Calculated properties

We ran r2SCAN on ordered Ta0.2Nb0.8Ru in P2/m (pressurized to 2.5 GPa) and found that its cell volume per atom is 16 Å³ per atom.
When Be2SnGePAs3 in P1 is calculated with N12 (remark: doubtful: it includes the strain energy of another functional's geometry), the ΔHf is -0.2 eV per atom.
When Pb4Mn in Fmmm is calculated with MACE-MPA-0 (machine-learned potential) (remark: not the ground state), the cell volume per atom is 31 Å³ per atom.
When ruthenium tetraoxide in C2/c is calculated with GW (G0W0 from r2SCAN), the computed lowest direct bandgap is 4.932 eV.
When Ruddlesden-Popper ZrBa2O4 is calculated with LAK, the computed band gap Eg is 3.8 eV.
When Sc4CGa2 in I4/mmm (in the Y4CGa2 lattice) is calculated with AM05 (remark: doubtful: the average over energy may be far from the value at the Fermi level itself, and can even change the other way), the DOS near EF (about ±0.2 eV) is 0.302 states/eV per atom.
When α-plumbous oxide (uniaxial strain ε = -1% along [100]) is calculated with rVV10 (remark: doubtful), the reciprocal of the direction-averaged inverse hole effective mass is 2.360 m_e.
When CsHSb2MoO9 in P21/c is calculated with PBEsol, the average electron effective mass is 2.22 m_e.
When selenious anhydride in Pmc21 (under biaxial strain of +2% in the (010) plane) is calculated with GAM, the average electron effective mass is 1.27 m_e.
When Zn4FeSc2Ge2 in I4/mmm is calculated with HSE06, the total magnetic moment per atom is 0.3 μB per atom.
When Bi3Tl3Te5Se in Cm is calculated with PBEsol (remark: without LO-TO splitting), the highest phonon wavenumber at q = 0 (without LO–TO splitting) is 123 cm-1.
When AlZnCo2Ru2Ti2 in P-4m2 is calculated with r2SCAN, the cell volume per atom is 13 Å³ per atom.